Computed values

According to r2SCAN, AlBN2 (P-4m2) (-1.2% biaxial strain in the (001) plane) has a strain energy per atom of 4.076 meV per atom and a mean in-plane stress σ∥ (positive = tensile) of -6.467 GPa.
At the rigid-ion Morse (force field) level, ordered Ba₀.₈Ca₀.₂O (I4/mmm, No. 139) (ε_biax = +0.8% in the (100) plane) shows a strain energy per atom of 0.858 meV per atom and a mean in-plane stress σ∥ (positive = tensile) of 0.872 GPa.
According to CHGNet 0.3.0 (machine-learned potential), Ca₂AuAs (calcium gold arsenide) (Fm3̄m, No. 225) ((110) biaxial strain, ε∥ = +3%, ε⊥ = 0) has a strain energy per atom of 11.37 meV per atom and a mean in-plane stress σ∥ (positive = tensile) of 2.298 GPa.
According to PET-OMAD-S (machine-learned potential), ordered Mg₀.₅Zn₀.₅O (R3̄m, No. 166) ((0001) biaxial strain, ε∥ = -2.4%, ε⊥ = 0) has a strain energy per atom of 15.91 meV per atom and a mean in-plane stress σ∥ (positive = tensile) of -11.54 GPa.
According to CHGNet 0.3.0+D3(BJ) (machine-learned potential), AlBNP (P6̄m2, No. 187) (uniaxial strain ∥ [112̄0]: -1%) has a strain energy per atom of 0.801 meV per atom and a σ_uniaxial (tensile > 0) of -1.643 GPa.
According to PET-OMAD-S (machine-learned potential), ordered HfSn₀.₅Si₀.₂₅Ge₀.₂₅O₄ (P4̄m2, No. 115) (uniaxial strain ∥ [100]: -2%) (remark: doubtful: the cells may differ in a second way, such as a distortion that only some of them made, so their differences needn't come from the stated change) has a strain energy per atom of 2.778 meV per atom and a σ_uniaxial (tensile > 0) of -4.857 GPa.
At the r2SCAN+D3(BJ) level, ZnC₂S₄ (P2₁/c, No. 14) (uniaxial strain ∥ [001]: -0.5%) shows a strain energy per atom of 0.049 meV per atom and a σ_uniaxial (tensile > 0) of -0.143 GPa.
According to MACE-MPA-0 (machine-learned potential), tetragonal WO3 (P4/ncc) (+3.6% biaxial strain in the (001) plane) (remark: doubtful) has a strain energy per atom of 44.15 meV per atom and a mean in-plane stress σ∥ (positive = tensile) of 14.70 GPa.
According to PBE, NiAs-type PtSb (P63/mmc) (-2% biaxial strain in the (0001) plane) (remark: doubtful) has a strain energy per atom of 8.716 meV per atom.
According to GFN1-xTB (tight binding), BN (Fmm2) (+2.4% uniaxial strain along [100]) has a strain energy per atom of 12.28 meV per atom and a σ_uniaxial (tensile > 0) of 17.45 GPa.
At the PBE level, Al₅N₂PAs₂ (R3m, No. 160) (under uniaxial strain of -2.4% in the [0001] direction, other dimensions fixed) shows a strain energy per atom of 6.675 meV per atom and a σ_uniaxial (tensile > 0) of -5.159 GPa.
According to MACE-MPA-0 (machine-learned potential), Ba₂TiSnO₆ (barium titanium tin oxide) (P4/mmm, No. 123) (uniaxial strain ∥ [001]: +1%) has a strain energy per atom of 0.845 meV per atom and a σ_uniaxial (tensile > 0) of 1.935 GPa.
At the PET-OMat-S (machine-learned potential) level, Fe₂RuPd₂Ni₃ intermetallic (Pmm2, No. 25) ((010) biaxial strain, ε∥ = +1.5%, ε⊥ = 0) shows a strain energy per atom of 6.713 meV per atom and a mean in-plane stress σ∥ (positive = tensile) of 5.557 GPa.
According to r2SCAN+D3(BJ), trigonal Se (P3221) (-1% biaxial strain in the (0001) plane) has a strain energy per atom of 0.460 meV per atom and a mean in-plane stress σ∥ (positive = tensile) of -0.206 GPa.
At the PET-MAD-S 1.6 (machine-learned potential) level, rutile ruthenia (ε_biax = -1.2% in the (001) plane) shows a strain energy per atom of 3.837 meV per atom and a mean in-plane stress σ∥ (positive = tensile) of -5.020 GPa.
At the PET-MAD-S 1.6+D3(BJ) (machine-learned potential) level, yttrium platinum bismuth (F4̄3m, No. 216) (uniaxial strain ∥ [111]: -1%) shows a strain energy per atom of 0.776 meV per atom and a σ_uniaxial (tensile > 0) of -1.009 GPa.